Compound, Symmetry, System, Theory, Total energy per atom referenced to zero strain [meV atom⁻¹], "Uniaxial stress (+ tensile, − compressive) [GPa]"
CaSiTeO6, P-6c2, "+4.5% uniaxial strain along [0001], other dimensions held", AM05, 10.21, 6.225